Simulation summary

According to PBEsol ΔSCF on r²SCAN+rVV10 geometries, a surface O atom (bonded to 3 Zr, and to Mo of the adsorbate; 0.7 Å below the adsorbate-free surface's top heavy atom) beside intact adsorbed MoOCl4 on hydroxylated (-111) surface of monoclinic ZrO2 with 4.5 bridging OH groups per nm² (adsorbed at an areal density of 0.75/nm²) (remark: its lab check passed, but had no case like this; a bond of the surface opens) has an O 1s core ionization energy (relative to the vacuum level of the surface with no adsorbate, calibrated using one experimental peak) of 535.21 eV and an O 1s chemical shift referenced to the substrate's own O 1s line of 0.38 eV.
At the PBEsol ΔSCF on r²SCAN+rVV10 geometries level, a surface O atom (bonded to 3 Hf, and to Ta of the adsorbate; 1.1 Å below the adsorbate-free surface's top heavy atom) beside the adsorbed product of the step O-Ta(NMe2)4* + H2O → O-Ta(NMe2)3(OH)* + HNMe2 (earlier: Ta(NMe2)5 binds at O-H and loses NMe2 as HNMe2) on hydroxylated m-HfO2(-111) with terminal and bridging OH coverages of 2.3 and 2.3 nm⁻² (adsorbed at an areal density of 0.76/nm²) (remark: its lab check passed, but had no case like this; the product may have lower forms) shows an O 1s core ionization energy (relative to the vacuum level of the surface with no adsorbate, calibrated using one experimental peak) of 535.38 eV and an O 1s chemical shift referenced to the substrate's own O 1s line of 0.03 eV.
According to r²SCAN ΔSCF on r²SCAN+rVV10 geometries, an O atom (in C5H8O2; bonded to H and C; donating an H bond to O) of reacted acetylacetone (enol) (turned into C6H11O2 (with CH3 from the slab, on Si)) on amorphous SiO2 terminated with 2.1 OSiMe3 and 2.1 OH per nm² (adsorbed at an areal density of 0.69/nm²) (remark: its lab check passed, but had no case like this; one small patch, and a learned potential made the glass; the surface is metastable, as it has a lower form; other products may be lower) has an O 1s core ionization energy (relative to the vacuum level of the surface with no adsorbate, calibrated using one experimental peak) of 537.74 eV, an O 1s chemical shift referenced to the substrate's own O 1s line of 0.16 eV, an O 1s XPS shift due to initial-state effects, measured from the substrate's own peak of -0.19 eV and an O 1s XPS shift due to final-state effects, measured from the substrate's own peak of 0.35 eV.
According to PBEsol ΔSCF on r²SCAN+rVV10 geometries, a surface O atom (bonded to H and 2 La; 0.2 Å above the adsorbate-free surface's top heavy atom) beside reacted XeF2 (split into Xe (with no bond to the surface) and 2 × F (on La)) on hexagonal La2O3(0001) hydroxylated to 10.0 OH groups/nm² (adsorbed at an areal density of 0.83/nm²) (remark: its lab check passed, but had no case like this; one of several forms of this termination; the surface is metastable, as it has a lower form; other products may be lower; a little less sure, as it converged slowly) has an O 1s core ionization energy (relative to the vacuum level of the surface with no adsorbate, calibrated using one experimental peak) of 534.16 eV.